First-principles data

We ran optB86b-vdW on r²SCAN geometries on Os at the B position in B₂Ti [P6/mmm] (chemical potentials bounded by the elemental phases or spontaneous vacancy formation, competing compounds not considered) (remark: not checked against measurements; may not be converged with the cell's size) and found that its defect formation energy of dissolved Os, Ti-rich chemical potentials, bulk Os reference is 6.52 eV and its defect formation energy of dissolved Os, B-rich chemical potentials, bulk Os reference is 8.17 eV.
We ran PBEsol on r²SCAN geometries on Mo at the Ta position in B₂Ta [P6/mmm] (remark: not checked against measurements) and found that its dissolution energy of Mo with elemental bulk Mo and Ta as reference states is 1.19 eV.
When In at the Mo position in Mo₃Si [Pm3̄n] (chemical potentials bounded by the elemental phases or spontaneous vacancy formation, competing compounds not considered) is calculated with DFT-r2SCAN (remark: not checked against measurements), the defect formation energy of dissolved In, Mo-rich chemical potentials, bulk In reference is 3.27 eV and the defect formation energy of dissolved In, Si-rich chemical potentials, bulk In reference is 2.83 eV.
We ran optB86b-vdW on r²SCAN geometries on Bi at the Si position in NiSi₂ [Fm3̄m] (remark: not checked against measurements) and found that its dissolution energy of Bi with elemental bulk Bi and Si as reference states is 2.70 eV.
When Ge at the Zr position in NZr [Fm3̄m] (chemical potentials bounded by the elemental phases or spontaneous vacancy formation, competing compounds not considered) is calculated with PBEsol on r²SCAN geometries (remark: not checked against measurements), the defect formation energy of dissolved Ge, Zr-rich chemical potentials, bulk Ge reference is 4.89 eV and the defect formation energy of dissolved Ge, N-rich chemical potentials, bulk Ge reference is 1.91 eV.
When an additional rhodium atom in the amorphous Nb₂O₅ matrix (charge state q = -1, electron chemical potential at midgap, average over the cells' most stable sites) is calculated with PBEsol on r²SCAN geometries (remark: not checked against measurements; a learned potential made the glass; the glass settled further in some cells), the incorporation energy with respect to bulk Rh is 2.99 eV and the solution energy relative to a free Rh atom is -3.68 eV.
We ran r²SCAN+rVV10 on r²SCAN geometries on an additional yttrium atom in the amorphous Ta₂O₅ matrix (charge state q = +3, electron chemical potential at midgap, average over the cells' most stable sites) (remark: not checked against measurements; a learned potential made the glass) and found that its incorporation energy with respect to bulk Y is -7.68 eV and its solution energy relative to a free Y atom is -12.02 eV.
We ran DFT-r2SCAN on an extra Ni atom in amorphous Zr2Al2O7 (charge 0, mean over cells' lowest sites) (remark: not checked against measurements; a learned potential made the glass; charge or spin leaves the guest in some cells) and found that its incorporation energy with respect to bulk Ni is 2.18 eV and its solution energy relative to a free Ni atom is -2.41 eV.
When one N2 molecule in non-crystalline GeO₂ (lowest-energy site in one cell, centered 2.89 Å from the nearest atom of the pristine glass, shortest contact N–O 2.94 Å) is calculated with rev-vdW-DF2 on r²SCAN+rVV10 geometries (remark: not checked against measurements; a learned potential made the glass), the E_sol (vs. free gas, < 0 if bound) is -0.19 eV.
We ran PBEsol on r²SCAN geometries on Ir on N's site in V2N [P-31m] (the lowest of the inequivalent sites) (remark: not checked against measurements) and found that its heat of solution of iridium (references: bulk Ir, N₂) is 6.72 eV.
When an additional Sb atom in organosilicate glass (SiCOH) containing one CH3 group for every three Si (charge state q = +2, electron chemical potential at midgap, average over the cells' most stable sites) is calculated with DD-PBE0 on r²SCAN geometries (remark: not checked against measurements; the glass is a bond-switching model), the solution energy relative to a free Sb atom is 2.15 eV.
We ran PBEsol on r²SCAN geometries on an extra Co atom in amorphous Y2Si2O7 (charge +2, Fermi level at mid-gap, mean over cells' lowest sites) (remark: not checked against measurements; a learned potential made the glass) and found that its incorporation energy with respect to bulk Co is 2.30 eV and its solution energy relative to a free Co atom is -3.52 eV.
When La at the Al position in Al₂Au [Fm3̄m] is calculated with RPBE on r²SCAN geometries (remark: not checked against measurements), the dissolution energy of La with elemental bulk La and Al as reference states is 1.58 eV.
When vanadium at the Si position in C₂SiTi₃ [P6₃/mmc] is calculated with RPBE on r²SCAN geometries (remark: not checked against measurements), the dissolution energy of V with elemental bulk V and Si as reference states is 1.56 eV.
We ran DFT-r2SCAN on Hf at the Mo position in MoSi₂ [I4/mmm] (chemical potentials bounded by the elemental phases or spontaneous vacancy formation, competing compounds not considered) (remark: not checked against measurements; may not be converged with the cell's size) and found that its defect formation energy of dissolved Hf, Mo-rich chemical potentials, bulk Hf reference is 1.26 eV and its defect formation energy of dissolved Hf, Si-rich chemical potentials, bulk Hf reference is -0.15 eV.
When an Ir interstitial defect in N₃Nb₄ [I4/mmm] is calculated with PBEsol on r²SCAN geometries (remark: not checked against measurements), the heat of solution of Ir from bulk iridium is 4.70 eV.